Sr5Si2As [Fmmm], Sb substituting for As, 1 in 4; r²SCAN+SOC; density of states within about 0.4 eV of the Fermi level: 0.302 states/eV per atom
La₂PdGa [P4/mmm]; LDA (remark: doubtful); density of states within about 0.2 eV of the Fermi level: 0.670 states/eV per atom
Zr₆AlN [R3̄]; r²SCAN; lattice constant a: 8.495 Å; lattice constant c: 7.685 Å; density: 6.103 g/cm³; mean distance to the nearest neighbour: 2.356 Å; shortest distance between two atoms: 2.250 Å
AuAlS₂ [R3̄m], (112̄0) facet, 12.3 Å slab; WC (remark: doubtful: it includes the strain energy of another functional's geometry); surface energy: 0.59 J/m²
Nb₂VCN₂ [Pm], B_C defect (site 1 of 2), site fraction 1/4; PBEsol; density of states within about 0.4 eV of the Fermi level: 0.575 states/eV per atom
rubidium trichlorostannate [P2₁/m], (001) facet, 7.8 Å slab; HISS (remark: doubtful: it includes the strain energy of another functional's geometry); surface energy: 0.04 J/m²
BeHg₅Te₆ [Cm], (010) facet, 13.5 Å slab; BLYP; ionization potential: 4.68 eV
YSc₄Ir₅ [P4/mmm]; SevenNet-l3i5 (machine-learned potential); volume: 17.6 Å³ per atom
Ni₂Cu₂Al₃ [R3m], (112̄0) facet, 5.4 Å slab; r²SCAN+rVV10 (remark: doubtful: it includes the strain energy of another functional's geometry); surface energy: 1.71 J/m²
YGaO₃ [C2/c], v_O (q = 0) defect (site 1 of 3), 40-atom simulation cell; HSE06; largest shift of a host atom: 0.303 Å
Mg₅In [R32], (101̄0) facet, 9.5 Å slab; r²SCAN; density of states within about 0.2 eV of the Fermi level: 0.433 states/eV per atom
IrPtNi₂Al₄ [I4mm], (100) facet, 8.1 Å slab; HSE06; density of states within about 0.2 eV of the Fermi level: 0.299 states/eV per atom
ordered ZnSe₀.₂₅Te₀.₇₅ [P3m1]; WC; theoretical widest gap near the Fermi level: 0.585 eV; theoretical gap between filled and empty levels: 0.585 eV
RuIr₇ [Fm3̄m], Mn_Ir defect (next to 12 Ir), site fraction 1/28; PBEsol; substitution energy: -0.49 eV
BaPt₂As₂ [I4/mmm], (100) facet, 8.9 Å slab; HSE06 (remark: doubtful: it includes the strain energy of another functional's geometry); surface energy: 0.80 J/m²
CV₂, (110) slab, approx. thickness 7 Å, Mo instead of the outermost V; LDA; density of states within about 0.2 eV of the Fermi level: 0.986 states/eV per atom
ZrIr₂ [I4₁/amd], Nb_Zr defect, site fraction 1/8; PET-MAD-S 1.6 (machine-learned potential); substitution energy: 0.71 eV
In₃AlNP₃ [R3m], v_Al (q = 0) defect (site 2 of 2), 48-atom simulation cell; HSE06; theoretical gap between filled and empty levels: 0.000 eV
AlPSe₃ [C2/m], Se_P (q = 0) defect, 30-atom simulation cell, with respect to the elemental phases; HSE06+D3(BJ) (remark: doubtful: it includes the strain energy of another functional's geometry); defect formation energy: 0.73 eV
BaRhCu₂ [R3m], (112̄0) facet, 8.6 Å slab; LDA; density of states within about 0.2 eV of the Fermi level: 0.538 states/eV per atom
AgAlS2 [Pna21], (010) surface, 7.9 Å film; LDA; electron affinity: 4.22 eV
In₃Al₅PAs₇ [Pm], v_In (q = 0) defect (site 2 of 3), 32-atom simulation cell, with respect to the elemental phases; PBEsol (remark: doubtful); defect formation energy: 3.30 eV
FeCo₄Si₃ [Cmmm]; LDA; density of states within about 0.4 eV of the Fermi level: 0.764 states/eV per atom; spin polarisation near the Fermi level: -12.66 %; largest spin moment on one atom: 0.468 μB
double perovskite Cs₂AgAuCl₆ [I4/mmm]; MACE-MPA-0 (machine-learned potential); energy of formation: -1.21 eV per atom
orthorhombic inverse perovskite Sr₃SiO, (001) facet, 7.0 Å slab; AM05 (remark: doubtful: it includes the strain energy of another functional's geometry); surface energy: 0.70 J/m²
Cs₃H₂F [Immm], (001) facet, 13.0 Å slab; r²SCAN; ionization potential: 3.13 eV
SrAuBi [F4̄3m], (110) facet, 5.0 Å slab; HSE06; theoretical smallest direct gap: 0.421 eV
Ta₈Pd, (100) slab, approx. thickness 10 Å, V instead of the outermost Ta; HSE06; theoretical band gap: 0.00 eV
Sr₂CoZnO₂Se₂ [Cm], v_Co (q = 0) defect, 32-atom simulation cell; PBEsol; largest spin moment on one atom: 1.962 μB
BaMo₃Te₃ [P6₃/m]; rMS-RPBEl; theoretical band gap: 0.00 eV
V₆Nb [R3̄]; PBEsol+DMFT; largest lasting moment of a d shell in the paramagnet: 0.326 μB; largest instantaneous moment of a d shell: 1.925 μB; mass enhancement of the quasiparticles: 1.323
orthorhombic CZGeS, vanadium-on-zinc substitution, site fraction 1/4; PET-OMat-S (machine-learned potential); substitution energy: 0.71 eV